Calculated properties

Crystal  Space group  Theory  Number of electrons in occupied 4s states per Ga atom  Occupied Ga 4s band centre relative to E<sub>F</sub> [eV]  Number of electrons in occupied 4p states per Ga atom  Occupied Ga 4p band centre relative to E<sub>F</sub> [eV]  Number of electrons in occupied 5s states per Sn atom  Occupied Sn 5s band centre relative to E<sub>F</sub> [eV]
Mg3Ga3Sn  Cmmm  r2SCAN  1.5  -5.85  2.5  -3.22  1.6  -7.35